DFT results

1. bixbyite indium sesquioxide, complex formed by Sn on the In site and Zn on the In site, charge 0, on the In site with 6 O at 2.13 to 2.23 Å and the In site with 6 O at 2.18 Å, atom: O with 1 Sn at 2.05 Å, 2 In at 2.13 to 2.21 Å and 1 Zn at 2.41 Å, 2.1 Å from the defect: HSE06 ΔSCF on r²SCAN geometries (remark: such values missed their lab check) core-level O 1s binding-energy shift (relative to the perfect crystal) -0.07 eV
2. neutral complex [Mo(C6H4O2)(OH)2(H2O)2] in water, distorted octahedral, triplet, ligand bound by 2 phenolic O; ligand, in any protonation state: catecholate: B3LYP-D4/C-PCM with no outer waters shortest bond length from Mo to the ligand's phenolic O 1.993 Å, longest bond length from Mo to the ligand's phenolic O 2.031 Å, shortest bond length from Mo to hydroxide 1.918 Å, longest bond length from Mo to hydroxide 1.951 Å, shortest bond length from Mo to water 2.210 Å, longest bond length from Mo to water 2.302 Å
3. adsorbate-free rutile GeO2(110), recoil ejection of Ge from the surface, outward normal impulse on the germanium atom, bound to the surface via 5 oxygen neighbors and recessed 1.48 Å from the highest atom, recoil energy 15.68 eV, one trajectory in a 1.07 nm² cell at 0 K: r²SCAN molecular dynamics force pulling the Ge back (at 77.42 fs) 1.86 eV/Å, force pulling the Ge back (at 95.42 fs) 1.15 eV/Å, force pulling the Ge back (at 116.42 fs) 0.59 eV/Å
4. pristine Pt(111), band of the Ru-O stretch of O bonded to Ru (one mode per cell) at the reacting site after the step RuO4 → RuO3* + O*, slab model with a cell area of 1.1 nm²: PBEsol (remark: the product may have lower forms) mean length of the stretching bonds 1.677 Å
5. monoclinic zirconium oxide (space group P21/c), complex formed by Al on the Zr site and a H interstitial defect, charge -1, spin 1/2, about C1 symmetry, nucleus: Zr with 7 O at 2.07 to 2.32 Å, 3.32 Å from the atom with the most spin: r²SCAN on HSE06 geometries (remark: hardly checked against measurements for such a metal; this charge is never the stable one; much of the isotropic part may be the PAW potential's error; the isotropic part is numerically unsure by about 3 MHz; the orbital term is left out, and may be large; the isotropic part lacks core polarization; in a test radical the isotropic part was over 25% off the all-electron value) isotropic ⁹¹Zr hyperfine coupling a 14.6 MHz
6. OH-terminated α-Al2O3(0001) with 15.3 bridging OH nm⁻², band of the C-C stretch of CH bonded to two C (mixed with the antisymmetric deformation of CH3 bonded to C; bend of CH bonded to two C; the lower in wavenumber of 2 such; one mode per cell) at the reacting site after the step O-H* + Hf(MeCp)2Me(OMe) → O-Hf(MeCp)2(OMe)* + CH4, slab model with a cell area of 1.4 nm²: r²SCAN+rVV10 (remark: such values missed their lab check in r2SCAN+rVV10; the product may have lower forms) harmonic wavenumber 1453 cm-1
7. low-cristobalite SiO2(101) carrying 4.9 single (Q³) SiOH groups per 100 Å², reaction O-GaMe2* + glycol → O-GaMe(OCH2CH2OH)* + CH4 (co-reactant's ligand exchange; following O-H* + GaMe3 → O-GaMe2* + CH4; the grafted Ga is bonded to one O and one OH of the surface), computational cell spanning 1.63 nm^2: r²SCAN+rVV10 (remark: charges from the smooth valence density) Bader charge of the reacting Ga atom at the transition state 1.62 e, Bader charge of the reacting C atom at the transition state -0.53 e
8. hydroxylated monoclinic HfO2(001) surface (7.6 bridging OH/nm²), Hf atom (in C4H12HfN2; bonded to 2 N, and to 3 O of the surface) of the adsorbed product of the step O-H* + O-Hf(NMe2)3* → (O)2Hf(NMe2)2* + HNMe2 (earlier: Hf(NMe2)4 binds at O-H and loses NMe2 as HNMe2), areal coverage of 0.95 per square nanometer: PBEsol ΔSCF on r²SCAN+rVV10 geometries (remark: its lab check passed, but had no case like this; its calibration, in a metal, may not carry over; the product may have lower forms; less sure for a transition metal in a compound) core-level Hf 4f7/2 binding energy (from the vacuum level of the adsorbate-free surface, calibrated to one measured line) 20.56 eV
9. a-In–Ga–Zn–O with cation ratio In:Ga:Zn = 4:1:1, O atom (neighbours Zn at 1.90 Å (which has 3 O), In at 2.11 Å (5 O), In at 2.14 Å (6 O), In at 2.46 Å (6 O); 2.28 Å from the defect) at an O vacancy (charge +2; the missing O was bonded to 2 In and 1 Zn; nearest metals In at 2.3 Å, Zn at 2.4 Å, In at 2.6 Å, Zn at 2.9 Å and In at 3.1 Å): r2SCAN (remark: not checked against measurements; a learned potential made the glass; without the cell's charged background, about 0.2 eV higher per unit of positive charge; with the core hole its sign may differ) initial-state O 1s binding-energy shift (relative to its element's mean in the defect-free film) 0.09 eV, initial-state O 1s binding-energy shift (relative to the same atom without the defect) 0.71 eV
10. Ga-Zn-O in the amorphous phase (Ga:Zn at. ratio 1:2), Zn atom (bonded to 4 O; 3.85 Å from the defect) at an O vacancy holding two H (charge 0; as two H on metals; the missing O was bonded to 2 Ga and 1 Zn; nearest metals Zn at 1.7 Å, Ga at 2.3 Å, Ga at 2.3 Å, Zn at 3.4 Å and Ga at 3.4 Å): r2SCAN (remark: such values missed their lab check; a learned potential made the glass) quadrupole coupling C_Q of ⁶⁷Zn 28.8 MHz, field-gradient asymmetry η 0.47
11. Ga-Zn-O in the amorphous phase (Ga:Zn at. ratio 5:1), O atom (bonded to 3 Ga; 2.55 Å from the defect) at interstitial H (charge -1; as H on metal; nearest metals Ga at 1.6 Å, Ga at 1.6 Å, Ga at 2.9 Å, Ga at 3.0 Å and Ga at 3.3 Å): r2SCAN (remark: not checked against measurements; a learned potential made the glass; usually not the lowest form at this charge; without the cell's charged background, about 0.2 eV higher per unit of positive charge; with the core hole its sign may differ) initial-state O 1s binding-energy shift (relative to its element's mean in the defect-free film) 0.25 eV, initial-state O 1s binding-energy shift (relative to the same atom without the defect) 0.00 eV
12. N vacancy close to the GaN(0001)/HfO2 interface, 1.5 Å into the GaN from interface 1, the Ga face, (0001), of GaN against HfO2, total charge +2, reaction: H in the N vacancy → the vacancy + H on a nearby anion: HISS + transition-state theory with a kT/h prefactor (remark: one path at one site in one model; an end point may not be fully relaxed; the products have a lower arrangement; not checked against measurements) log10 of the zero-point-corrected reverse rate per second (at 125 °C) 2.1, log10 of the zero-point-corrected reverse rate per second (at 400 °C) 6.8
13. palladium monosilicide (PdSi) (space group Pnma), free-standing 0.61 nm diameter [001] nanowire, 12 atoms/cell, cell formula Pd6Si6, 300 K, I ∥ wire axis: RPBE on rescaled r²SCAN geometries (remark: not checked against measurements) ballistic conductance (Fermi level shifted by -0.2 eV) 1.95 G₀, ballistic conductance (Fermi level shifted by -0.1 eV) 1.13 G₀, ballistic conductance (Fermi level shifted by +0.1 eV) 1.08 G₀, ballistic conductance (Fermi level shifted by +0.2 eV) 1.03 G₀
14. wurtzite GaN (space group P63mc), Sc on Ga's site next to interstitial N, net spin 2 μB at charge +1 and 1 μB at charge 0: DD-r²SCAN + one-dimensional multiphonon theory with HSE06 coupling (remark: such values missed their lab check badly, and real capture can be far faster) direct multiphonon capture cross-section at 300 K (hole capture at charge 0) 5.7e-16 cm²
15. bimolecular gas-phase addition [Nb((CH3)3CN)(N(CH3)2)3] + CH3OH → [Nb((CH3)3CNH)(N(CH3)2)3(CH3O)]: ωB97X-D3(BJ) Hirshfeld charge on the Nb in the first reactant 0.78 e, H-O distance (reacting bond in the second reactant) 0.96 Å, H-O Mayer bond order (reacting bond in the second reactant) 0.98
16. 4H-SiC/SiO2 heterostructure formed on the polar faces (model no. 4), regular C-C bond with added F (charge -1; 0.2 Å into the 4H-SiC from the interface at the Si face (0001) of 4H-SiC; nearest its centre are H at 0.7 Å, C at 0.9 Å and C at 1.7 Å) in a stack: PBEsol on HSE06 geometries (remark: atoms' shifts narrowly missed their lab check; one small model of the interface; the passivant doesn't stay bonded at the defect) initial-state O 1s binding-energy shift caused by the defect (one atom 4.8 Å from the defect's centre) -1.22 eV
17. tungsten monocarbide (WC) (space group P-6m2), vacancy-mediated migration of Rh, substitutional on the C site, paired with V_C: PBEsol on r²SCAN geometries (remark: not checked against measurements; the host rearranges differently round the pair and the lone vacancy) solute-vacancy binding energy (positive if they attract) 1.16 eV
18. bare NiO(100), etch step CH3F(g) → CH3 (on 1 Ni) + F (on 1 Ni) (CH3F breaking its C-F bond), 1.38 nm² cell: rev-vdW-DF2//r²SCAN+rVV10 (remark: not checked against measurements; no Hubbard U) activation barrier (from the adsorbed state) 1.61 eV, transition-state energy (relative to the separated reactants) 1.27 eV, reverse barrier 1.52 eV, overall barrier (largest rise from any state to a later one) 1.61 eV
19. hydroxylated wz-ZnO(0001) (5.6 μ-OH nm⁻²), N atom (in C9H17N2Zr; bonded to 2 C and Zr, and to Zn of the surface; one of 2 alike) of the adsorbed product of the step O-H* + ZrCp(NMe2)3 → O-Zr(C5H5)(NMe2)2* + HNMe2, areal coverage of 0.92 per square nanometer: r²SCAN on r²SCAN+rVV10 geometries (remark: the slab has an unscreened polarization field; the product may have lower forms) Bader charge of N (ground state) -1.22 e, Bader charge of N (with the core hole, counting its charge) -1.18 e, adsorbate's gain of Bader electrons with the core hole (which overstates the charge transfer) 0.25, range of the initial-state N 1s shifts over the like atoms (highest less lowest) 0.07 eV
20. aqueous [Fe(NO3)2(H2O)3], pentagonal bipyramidal, quintet, ligand bound by 4 O; ligand, in any protonation state: nitrate: B3LYP-D4/C-PCM with no outer waters highest harmonic wavenumber 3831 cm-1
21. tetragonal strontium titanium oxide (space group I4/mcm), Ni on the Ti site, spin magnetic moments of 1 and 2 μB in charge states -1 and -2, respectively: HSE06 (remark: one charge is never the lowest (negative U); a lower electronic state was found; depends on the cell's size; may include a distortion of the host itself; such barriers missed their lab check, and real ones can be far lower) classical capture barrier from the configuration-coordinate curves (electron capture at charge -1) 0.27 eV, Marcus capture barrier (electron capture at charge -1) 0.35 eV, classical capture barrier from the configuration-coordinate curves (hole capture at charge -2) 0.01 eV, Marcus capture barrier (hole capture at charge -2) 0.02 eV
22. glassy ZrSiO4, reaction Zr-O + NH3 → Zr-NH2 + H-O of one molecule with one Zr-O bond, for the bond with the lowest-energy transition state found: rev-vdW-DF2 on r²SCAN+rVV10 geometries (remark: barely checked against measurements; a learned potential made the glass; probably about 0.2 eV too low, to judge by coupled cluster on molecules; the search is unsure in glasses with a metal; the attacked bond doesn't fully break) activation barrier (from the molecule's lowest state beside the bond) 0.82 eV
23. GaSb:S (F-43m, [S] = 1.1×10²¹ cm⁻³, 6.25% of the Sb sublattice), periodic doping with neutral atoms, cell held at the pristine r2SCAN+rVV10 size and shape: r2SCAN (remark: rough, as the carriers share unlike valleys) mean linear lattice strain if the cell were freed -0.275 %, linear lattice strain per dopant density -2.51 Å³
24. W substitution for Al at the coincidence-lattice interface between Al3Sc(111) and O-terminated α-quartz SiO2(0001), one impurity atom per 0.87 nm², near-coincidence match of 3:4 surface cells, in-plane rotation 30°, misfit accommodated by straining SiO2 1.7% and 1.7%: RPBE (remark: the same calculation in r2SCAN missed its lab check; an idealized interface, with no sites tried inside the SiO2; the partner has distorted; a lower structure may exist; the conductor would break within itself first; the fracture surfaces are metastable; the bare oxygen-rich face may have a lower form) Rice-Wang change in the work of separation per solute atom (negative if embrittling) (solute on the Al3Sc fracture surface) 0.25 eV
25. p(2×2) asymmetric-dimer phase of clean Si0.5Ge0.5(100), N atom (bonded to 3 H, and to Si of the surface) of intact adsorbed NH3, areal coverage of 0.82 per square nanometer: HSE06 ΔSCF on r²SCAN+rVV10 geometries (remark: one random arrangement of the alloy) core-level N 1s binding energy (from the vacuum level of the adsorbate-free surface, calibrated to one measured line) 406.72 eV
26. a Si dangling bond (backed by three O) with Al in place of the Si near the interface of SiO2 on Si(110), 4.3 Å into the amorphous SiO2 from interface 2: HSE06 (remark: one site in one model) net spin moment (charge state 0) 0.00 μB, length of the Al atom's shortest bond, to O (charge state 0) 1.655 Å, intrinsic atomic orbital (IAO) charge of the Al atom (charge state 0) 1.51 e
27. gaseous SbH(NEtMe)2⁺, doublet, cation of: bis(ethylmethylamido)hydridoantimony: ωB97X-D3(BJ) Sb-H distance (center to ligand) 1.704 Å, shortest Sb-N distance (center to ligand) 1.948 Å, longest Sb-N distance (center to ligand) 2.205 Å, smallest H-Sb-N angle 86 degrees, largest H-Sb-N angle 96 degrees, N-Sb-N angle 95 degrees
28. Be-Ti co-doped h-BN-like AlN (25% Be, 25% Ti of cation sites), constrained to be planar, σ = 0, single SQS configuration, Al24Be12Ti12N48: r²SCAN+rVV10 volume per cation site 19.30 Å³, c/a ratio 1.306
29. a single Cu adatom at an A step (with a square microfacet) of Mg(0001): transition-state theory on r²SCAN+rVV10 (remark: this method missed its lab check on barriers; the adatom is metastable, as it's lower once it enters or rearranges the surface; the prefactor is assumed, and may be tenfold off; only a scale, as the barrier is under 3 kT) rate per path of descending the step by exchange (25 °C) 1.1e+12 s⁻¹, rate per path of descending the step by exchange (100 °C) 1.1e+12 s⁻¹, rate per path of descending the step by exchange (250 °C) 1.1e+12 s⁻¹, rate per path of descending the step by exchange (400 °C) 1.1e+12 s⁻¹
30. gallium(III) arsenide (GaAs), Ti on the Ga site, charge -1, spin 1, about Td symmetry, nucleus: Ga with 4 As at 2.42 to 2.47 Å, 4.03 Å from the atom with the most spin, mean of 12 alike: DD-PBE0 on HSE06 geometries (remark: the isotropic part lacks core polarization) isotropic ⁶⁹Ga hyperfine coupling a 68.1 MHz, axial ⁶⁹Ga hyperfine coupling b (A∥ = a + 2b) 1.04 MHz
31. (100) surface of HfF4, reaction Hf(OH)* + 3 F* → Hf vacancy + HfF3(OH)(g) at a top Hf atom (originally bonded to 6 F), in-plane supercell area: 1.52 nm2: r²SCAN+rVV10 (remark: not checked against measurements) desorption energy of the etch product 3.95 eV
32. monoanion [TeOF(OH)2]⁻ in water solution, see-saw coordination, S = 0 state: ωB97M-V/SMD//B3LYP-D4 with 12 explicit outer waters (remark: a species may have a lower form) total intrinsic atomic orbital charge on the outer waters -0.39 e